Calculated properties

GGA-PBEsol gives KHgSe [C2/m] a mean distance from the Se site to its 7 nearest neighbours of 3.094 Å.